Computed values

Within LAK ΔSCF on r2SCAN geometries, an O atom (neighbours Ga at 1.88 Å (which has 4 O), In at 2.16 Å (5 O), In at 2.19 Å (3 O), In at 2.40 Å (6 O); 2.51 Å from the defect) at an O vacancy holding two H (charge 0; as two H on metals; the missing O was bonded to 2 In and 1 Ga; nearest metals In at 1.8 Å, Ga at 2.0 Å, In at 2.9 Å, Zn at 3.1 Å and In at 3.3 Å) in amorphous mixed oxide of indium, gallium and zinc in the atomic proportions 3:1:1 (remark: not checked against measurements; a learned potential made the glass; includes a lasting rearrangement of the glass) is found to have an O 1s XPS binding energy shift vs. the mean over O atoms in the defect-free film of 0.77 eV.
An added O atom (bonded to 3 W at 2.11 to 2.26 Å and 2 Hf at 2.41 to 2.43 Å; 1.4 Å outside the electrode's outer plane) at interstitial O (1.4 Å outside the electrode's outer plane) in a stack of amorphous HfO₂ layer between (110)-oriented tungsten electrodes with an additional 6.2 oxygen atoms per square nanometre was studied in PBEsol ΔSCF on r2SCAN geometries (remark: atoms' shifts narrowly missed their lab check; one small model of the interface; the stack has a lower, rebuilt form; the shift's zero is unsure by a few tenths of an eV), where its O 1s core-level shift relative to the mean binding energy 3 to 5.5 Å from the metal in defect-free amorphous HfO₂ equals 0.13 eV, its frozen-orbital (initial-state) contribution to the O 1s BE shift relative to the mean line of defect-free amorphous HfO₂ at 3–5.5 Å from the metal equals 0.94 eV and its final-state component of the O 1s CLS vs. the mean line in defect-free a-HfO₂ at 3–5.5 Å from the metal equals -0.81 eV.
An O atom (neighbours Zn at 1.87 Å (which has 3 O), Zn at 1.94 Å (4 O), Zn at 1.94 Å (5 O); 3.26 Å from the defect) at an O vacancy holding one H (charge -1; as H on metal; the missing O was bonded to 2 In and 2 Zn; nearest metals Zn at 1.7 Å, Zn at 2.0 Å, In at 2.1 Å, In at 2.1 Å and In at 3.1 Å) in amorphous In-Ga-Zn oxide (In:Ga:Zn = 1:1:2) was studied in LAK ΔSCF on r2SCAN geometries (remark: not checked against measurements; a learned potential made the glass; it may ionize in a larger cell; metals trap two of the electrons, and in HSE06 such forms are almost never as stable as charge +1; without the cell's charged background, about 0.2 eV higher per unit of positive charge), where its O 1s XPS binding energy shift vs. the mean over O atoms in the defect-free film equals -1.09 eV.
Within HSE06 ΔSCF on r2SCAN+rVV10 geometries, an O atom (in HO2; bonded to O, and to 2 In of the surface) of the adsorbed product of the step OH* + H2O2 → OOH* + H2O on hydroxylated bixbyite In₂O₃(111) substrate with 3.4 × 10¹⁴ bridging OH groups/cm² (surface coverage 0.56 nm⁻²) (remark: not checked against measurements; the product may have lower forms; less sure, as electrons probably drifted into a level that the hole pulls down) is found to have an O 1s binding energy shift relative to the O atom bonded to H and O in gas-phase H₂O₂ of -4.41 eV.
An O atom (bonded to H and C, and to Al of the surface; donating an H bond to F) of intact adsorbed EtOH on AlN(0001), with three F for every four top Al atoms (coverage 1.00 per nm²) was studied in HSE06 ΔSCF on r2SCAN+rVV10 geometries (remark: not checked against measurements; the slab has an unscreened polarization field; a bond of the surface opens), where its O 1s core-level shift relative to O bonded to H and C in gaseous EtOH equals 1.09 eV.
Within r2SCAN ΔSCF on r2SCAN+rVV10 geometries, an O atom (bonded to C, and to Hf of the surface; accepting an H bond from N) of intact adsorbed CO2 on aminated m-HfO₂(001) (3.8 μ-NH₂ nm⁻², 3.8 μ-OH nm⁻²) (surface coverage 0.95 nm⁻²) (remark: not checked against measurements; the surface is metastable, as it has a lower form; at best metastable, as a reacted form is lower) is found to have an O 1s core-electron binding energy shift (ΔCEBE) relative to O bound to C in an isolated CO₂ molecule of -5.57 eV, an initial-state contribution to the O 1s core-level shift relative to O bonded to C in gas-phase CO₂ of -2.96 eV and an O 1s BE shift due to final-state effects, referenced to O bound to C in CO₂ vapor of -2.61 eV.
An O atom (of a hydroxyl; neighbours Ga at 1.86 Å (which has 4 O), Zn at 2.00 Å (4 O); H at 0.975 Å; 0.97 Å from the defect) at interstitial H (charge +1; as a hydroxyl; nearest metals Ga at 2.4 Å, Zn at 2.4 Å, Ga at 2.9 Å, Zn at 3.0 Å and In at 3.3 Å) in amorphous mixed oxide of indium, gallium and zinc in the atomic proportions 2:1:2 was studied in HSE06 ΔSCF on r2SCAN geometries (remark: a learned potential made the glass; without the cell's charged background, about 0.2 eV higher per unit of positive charge), where its O 1s XPS binding energy shift vs. the mean over O atoms in the defect-free film equals 2.21 eV.
An O atom (bonded to 4 La at 2.25 to 3.15 Å; 6.3 Å from the defect's centre; 4.9 Å into the amorphous La2O3 from the other interface) at an O vacancy (charge +2; 3.5 Å into the amorphous La2O3 from the interface) in a stack of amorphous La2O3 on amorphous HfO2 was studied in HSE06 ΔSCF (remark: atoms' shifts narrowly missed their lab check; one small model of the interface; includes a wider rearrangement of the stack), where its O 1s binding energy shift relative to the average inside the defect-free amorphous La₂O₃ equals -0.03 eV.
Within r2SCAN ΔSCF on HSE06 geometries, an O atom (bonded to 3 Al at 1.79 to 1.93 Å; 2.5 Å from the defect's centre; 4.6 Å into the amorphous Al2O3 from the interface) at an O vacancy (charge 0; 4.3 Å into the amorphous Al2O3 from the interface) in a stack of Al₂O₃-covered Si(001) (remark: atoms' shifts narrowly missed their lab check; one small model of the interface) is found to have an O 1s core-level shift (CLS) referenced to the same atom in the defect-free cell of 0.07 eV.
An O atom (bonded to 2 Si at 1.66 to 1.67 Å with an angle of 166°; 3.3 Å from the defect's centre; 2.8 Å into the amorphous SiO2 from the Si0.75Ge0.25/SiO2 interface at the channel's lower face) at a Si dangling bond (backed by two Ge and one Si) with Sb in place of the Si (charge 0; 0.2 Å into the Si0.75Ge0.25 from the Si0.75Ge0.25/SiO2 interface at the channel's lower face) in a stack of HfO2/SiO2 on Si0.75Ge0.25(001) strained to Si was studied in PBEsol ΔSCF on HSE06 geometries (remark: atoms' shifts narrowly missed their lab check; one small model of the interface; the alloy is an ordered stand-in), where its O 1s XPS peak shift on the binding-energy scale, measured from the mean position inside the defect-free amorphous SiO₂ covering the top of the channel equals 0.33 eV, its initial-state term of the O 1s binding-energy shift relative to the average line in the amorphous SiO₂ on the channel's top face without the defect equals 0.72 eV and its final-state (screening) part of the O 1s shift relative to the mean line inside the amorphous SiO₂ on the channel's upper face without the defect equals -0.39 eV.
Within LAK ΔSCF on r2SCAN geometries, an O atom (neighbours Zn at 1.92 Å (which has 5 O), In at 2.08 Å (5 O), In at 2.33 Å (6 O), In at 2.34 Å (3 O); 3.54 Å from the defect) at an O vacancy with one H 2.1 Å away (charge -1; as H on metal; the missing O was bonded to 3 In and 1 Zn; the metals nearest to the vacant site are In at 1.6 Å, In at 1.8 Å, Zn at 2.4 Å, In at 2.8 Å and In at 3.5 Å) in amorphous mixed oxide of indium, gallium and zinc in the atomic proportions 10:1:1 (remark: not checked against measurements; a learned potential made the glass; it may ionize in a larger cell; metals trap two of the electrons, and in HSE06 such forms are almost never as stable as charge +1; without the cell's charged background, about 0.2 eV higher per unit of positive charge) is found to have an O 1s XPS binding energy shift vs. the mean over O atoms in the defect-free film of -0.44 eV.
Within r2SCAN ΔSCF on r2SCAN+rVV10 geometries, a surface O atom (bonded to H and 2 La; accepting an H bond from O; 0.2 Å above the adsorbate-free surface's top heavy atom) beside intact adsorbed HCOOH on hydroxylated (0001) surface of hexagonal La₂O₃ with 10.0 OH groups per nm² (surface coverage 0.83 nm⁻²) (remark: its lab check passed, but had no case like this; one of several forms of this termination; the surface is metastable, as it has a lower form; the substrate's O line converged slowly; at best metastable, as a reacted form is lower; a bond of the surface opens; a little less sure, as it converged slowly) is found to have a XPS chemical shift of O 1s from the substrate component of 2.49 eV and a final-state component of the O 1s CLS (referenced to the substrate line) of 1.50 eV.
A W dopant on a Hf site complexed with a La dopant on a Zr site in HfZrO₄ (Pc) (polar orthorhombic phase, Hf and Zr in alternate (001) planes, charge +1, atom: O with 1 W at 1.84 Å, 1 Hf at 2.36 Å and 1 Zr at 2.39 Å, 1.8 Å from the defect) was studied in HSE06 ΔSCF on r2SCAN geometries (remark: such values missed their lab check), where its O 1s core-level shift relative to the same site in the perfect crystal equals 1.17 eV and its ΔE_B(O 1s) relative to the perfect-crystal O site average equals 0.93 eV.
A vacancy on the O sublattice complexed with a Ca dopant on a Zr site in monoclinic ZrO₂ (P2₁/c) (charge 0, on the O site with 3 Zr at 2.05 to 2.16 Å, atom: O with 2 Zr at 1.98 to 2.08 Å and 1 Ca at 2.20 Å, 2.2 Å from the defect) was studied in HSE06 ΔSCF on r2SCAN geometries (remark: such values missed their lab check), where its O 1s core-level shift relative to the same site in the perfect crystal equals -0.58 eV and its ΔE_B(O 1s) relative to the perfect-crystal O site average equals -0.83 eV.
Within r2SCAN ΔSCF, an O atom (neighbours In at 2.06 Å (which has 6 O), In at 2.11 Å (5 O), In at 2.13 Å (7 O)) in amorphous In-Ga oxide (In:Ga = 2:1) (defect-free, quenched sample 3) (remark: not checked against measurements; a learned potential made the glass) is found to have an O 1s XPS binding energy shift vs. the mean over O atoms in the defect-free film of -0.69 eV.
An O atom (of a hydroxyl; neighbours Zn at 1.98 Å (which has 3 O), Zn at 2.01 Å (5 O), Zn at 2.08 Å (4 O); H at 0.996 Å; 1.0 Å from the defect) at interstitial H (charge -1; as a hydroxyl; nearest metals Zn at 2.4 Å, Zn at 2.4 Å, Zn at 2.4 Å, Zn at 2.6 Å and Zn at 2.7 Å) in amorphous In-Zn oxide (In:Zn = 1:5) was studied in HSE06 ΔSCF on r2SCAN geometries (remark: a learned potential made the glass; metals trap two of the electrons, and in HSE06 such forms are almost never as stable as charge +1; includes a lasting rearrangement of the glass; without the cell's charged background, about 0.2 eV higher per unit of positive charge), where its O 1s XPS binding energy shift vs. the mean over O atoms in the defect-free film equals 1.43 eV.
An O atom (neighbours Zn at 1.95 Å (which has 5 O), Zn at 1.95 Å (4 O), Zn at 2.01 Å (5 O), In at 2.11 Å (5 O); 3.52 Å from the defect) at an O vacancy holding one H (charge +1; as H on metal; the missing O was bonded to 1 In and 3 Zn; nearest metals Zn at 1.7 Å, Zn at 2.0 Å, Zn at 2.3 Å, In at 2.8 Å and In at 3.1 Å) in amorphous In-Zn oxide (In:Zn = 1:2) was studied in LAK ΔSCF on r2SCAN geometries (remark: not checked against measurements; a learned potential made the glass; includes a lasting rearrangement of the glass; without the cell's charged background, about 0.2 eV higher per unit of positive charge), where its O 1s XPS binding energy shift vs. the mean over O atoms in the defect-free film equals 0.23 eV.
Within r2SCAN ΔSCF on HSE06 geometries, an O atom (bonded to 3 Hf at 2.05 to 2.37 Å; 5.3 Å from the defect's centre; 2.5 Å into the amorphous HfO2 from the interface) at interstitial H (charge -1; 1.8 Å into the amorphous SiO2 from the interface) in a stack of amorphous HfO2 on amorphous SiO2 (remark: atoms' shifts narrowly missed their lab check; one small model of the interface) is found to have an O 1s binding energy shift relative to the average inside the defect-free amorphous HfO₂ of 0.00 eV.
An O atom (neighbours Ga at 1.89 Å (which has 4 O), Ga at 1.99 Å (5 O), In at 2.20 Å (6 O), In at 2.31 Å (7 O); 2.47 Å from the defect) at interstitial H (charge -1; as H on metal; nearest metals Ga at 1.7 Å, In at 2.0 Å, Ga at 2.6 Å, In at 3.6 Å and Ga at 3.7 Å) in indium gallium oxide (amorphous, 3 In per 1 Ga) was studied in LAK ΔSCF on r2SCAN geometries (remark: not checked against measurements; a learned potential made the glass; usually not the lowest form at this charge; without the cell's charged background, about 0.2 eV higher per unit of positive charge), where its O 1s XPS binding energy shift vs. the mean over O atoms in the defect-free film equals -0.11 eV.
Within r2SCAN ΔSCF, an O atom (neighbours Ga at 1.85 Å (which has 3 O), Ga at 1.86 Å (4 O), Ga at 1.97 Å (5 O); 2.76 Å from the defect) at interstitial H (charge -1; as H on metal; nearest metals Ga at 1.6 Å, In at 2.3 Å, Ga at 3.0 Å, In at 3.1 Å and Ga at 3.2 Å) in indium gallium oxide (amorphous, 1 In per 5 Ga) (remark: not checked against measurements; a learned potential made the glass; usually not the lowest form at this charge; without the cell's charged background, about 0.2 eV higher per unit of positive charge) is found to have an O 1s XPS binding energy shift vs. the mean over O atoms in the defect-free film of 0.19 eV.
An O atom (bonded to 2 Hf at 1.89 to 2.06 Å with an angle of 132°; 3.4 Å from the defect's centre; 3.2 Å into the amorphous HfO2 from the SiO2/HfO2 interface nearest the channel's lower face) at interstitial H (charge -1; 3.7 Å into the amorphous HfO2 from the SiO2/HfO2 interface nearest the channel's lower face) in a stack of HfO₂/SiO₂ on a (110)-oriented silicon substrate was studied in r2SCAN ΔSCF on HSE06 geometries (remark: atoms' shifts narrowly missed their lab check; one small model of the interface; includes a wider rearrangement of the stack), where its O 1s core-level shift (CLS) referenced to the same atom in the defect-free cell equals -0.07 eV.
An O atom (bonded to H and C, and to Rh of the surface) of intact adsorbed tBuOH on bare Rh(111) (coverage 1.01 per nm²) was studied in PBEsol ΔSCF on r2SCAN+rVV10 geometries (remark: not checked against measurements), where its core-level O 1s binding-energy shift (relative to O bonded to H and C in gaseous tBuOH, after adding the adsorbate-free surface's work function) equals -0.50 eV.
Within PBEsol ΔSCF on r2SCAN+rVV10 geometries, an O atom (bonded to H and C; donating an H bond to F) of intact adsorbed HCOOH on fluorine-passivated anatase TiO₂(101), 5.2 terminal + 5.2 bridging F per nm² (surface coverage 0.86 nm⁻²) (remark: not checked against measurements) is found to have a ΔE_B(O 1s) referenced to gas-phase HCOOH (O bonded to H and C) of 0.00 eV.
Within r2SCAN ΔSCF, an O atom (bonded to 2 Ti at 1.94 to 2.07 Å and 1 Zr at 2.01 Å; 2.7 Å from the defect's centre; 1.7 Å into the monoclinic ZrO2(010) from the electrode's outer plane) at F on O's site (2.0 Å into the monoclinic ZrO2(010) from the electrode's outer plane) in a stack of m-phase ZrO₂(010) film between TiN(001) contacts with 5.5 added oxygen atoms per square nanometer (remark: atoms' shifts narrowly missed their lab check; one small model of the interface; the shift's zero is unsure by a few tenths of an eV) is found to have an O 1s binding energy shift referenced to the average in defect-free monoclinic ZrO₂(010) at 3–5.5 Å from the metal of -0.70 eV.
An O atom (neighbours Zn at 1.90 Å (which has 4 O), Zn at 1.92 Å (4 O), Zn at 1.93 Å (4 O), In at 2.58 Å (6 O); 2.68 Å from the defect) at interstitial H (charge -1; as H on metal; nearest metals Zn at 1.7 Å, In at 2.0 Å, Zn at 2.8 Å, In at 3.3 Å and Zn at 3.4 Å) in amorphous mixed oxide of indium, gallium and zinc in the atomic proportions 1:1:4 was studied in r2SCAN ΔSCF (remark: not checked against measurements; a learned potential made the glass; usually not the lowest form at this charge; without the cell's charged background, about 0.2 eV higher per unit of positive charge), where its O 1s XPS binding energy shift vs. the mean over O atoms in the defect-free film equals -0.36 eV.
Within PBEsol ΔSCF on HSE06 geometries, an O atom (bonded to 2 Al at 1.82 to 1.90 Å and 2 Ga at 2.17 to 2.20 Å; 5.0 Å from the defect's centre; 1.2 Å into the amorphous Al2O3 from the interface) at interstitial H (charge +1; 0.5 Å into the amorphous Al2O3 from the interface) in a stack of amorphous-Al₂O₃/β-Ga₂O₃(2̄01) stack (remark: atoms' shifts narrowly missed their lab check; one small model of the interface; the glass has partly ordered; includes this model's interface dipole) is found to have an O 1s core-level shift (CLS) relative to the mean line inside the defect-free β-Ga₂O₃ of 0.52 eV, an initial-state part of the O 1s shift (relative to the mean line inside the β-Ga2O3 without the defect) of 0.16 eV and a final-state (screening) part of the O 1s shift (relative to the mean line inside the β-Ga2O3 without the defect) of 0.36 eV.
Within LAK ΔSCF on r2SCAN geometries, an O atom (neighbours Zn at 1.91 Å (which has 4 O), Zn at 1.91 Å (4 O), In at 2.02 Å (5 O)) in amorphous mixed oxide of indium, gallium and zinc in the atomic proportions 2:1:3 (melt-quench model no. 5, without defects) (remark: not checked against measurements; a learned potential made the glass) is found to have an O 1s XPS binding energy shift vs. the mean over O atoms in the defect-free film of -0.57 eV.
An O atom (bonded to 2 Ge at 1.75 Å with an angle of 123°; 3.7 Å from the defect's centre; 1.8 Å into the amorphous GeO2 from the interface) at a Ge dangling bond (backed by three Ge) (charge 0; spin moment 1 μB; at the interface) in a stack of (001)Ge/GeO₂ structure (model no. 2) was studied in PBEsol ΔSCF on HSE06 geometries (remark: atoms' shifts narrowly missed their lab check; one small model of the interface; the mean of any spin-split line), where its O 1s core-level shift (CLS) referenced to the same atom in the defect-free cell equals -0.15 eV.
Within r2SCAN ΔSCF, an O atom (of a hydroxyl; neighbours Zn at 2.08 Å (which has 4 O), Zn at 2.08 Å (4 O), In at 2.17 Å (6 O); H at 0.987 Å; 0.99 Å from the defect) at interstitial H (charge +1; as a hydroxyl; nearest metals Zn at 2.5 Å, Zn at 2.5 Å, In at 2.6 Å, In at 2.7 Å and In at 2.8 Å) in amorphous mixed oxide of indium, gallium and zinc in the atomic proportions 1:3:2 (remark: a learned potential made the glass; without the cell's charged background, about 0.2 eV higher per unit of positive charge) is found to have an O 1s XPS binding energy shift vs. the mean over O atoms in the defect-free film of 1.65 eV.
Within r2SCAN ΔSCF, an O atom (of a hydroxyl; neighbours In at 2.17 Å (which has 6 O), In at 2.20 Å (6 O); H at 0.972 Å; 0.97 Å from the defect) at interstitial H (charge -1; as a hydroxyl; nearest metals In at 2.4 Å, In at 2.6 Å, Zn at 2.7 Å, Zn at 2.7 Å and In at 2.8 Å) in indium zinc oxide (amorphous, 2 In per 1 Zn) (remark: a learned potential made the glass; it may ionize in a larger cell; metals trap two of the electrons, and in HSE06 such forms are almost never as stable as charge +1; without the cell's charged background, about 0.2 eV higher per unit of positive charge) is found to have an O 1s XPS binding energy shift vs. the mean over O atoms in the defect-free film of 1.32 eV.
A hydroxyl's O at interstitial H (charge +1) in amorphous InGaZnO₄ with a low mass density of 5.24 g cm⁻³ was studied in LAK ΔSCF on r2SCAN geometries (remark: a learned potential made the glass; without the cell's charged background, about 0.2 eV higher per unit of positive charge; some sites aren't minima in HSE06; some sites include a lasting rearrangement of the glass), where its O 1s XPS binding-energy shift from the element's mean in the defect-free film (36-site average) equals 1.68 eV, its lowest of 36 site-resolved oxygen 1s binding-energy shifts, with the oxygen mean in the defect-free film taken as zero equals 0.63 eV and its XPS binding-energy shift of O 1s from the oxygen average in the defect-free film (highest value among 36 sites) equals 2.32 eV.
An O atom (neighbours Ga at 1.80 Å (which has 4 O), Zn at 1.91 Å (4 O), Zn at 1.92 Å (4 O)) in gallium zinc oxide (amorphous, 1 Ga per 2 Zn) (melt-quench model no. 5, without defects) was studied in r2SCAN ΔSCF (remark: not checked against measurements; a learned potential made the glass), where its O 1s XPS binding energy shift vs. the mean over O atoms in the defect-free film equals -0.73 eV.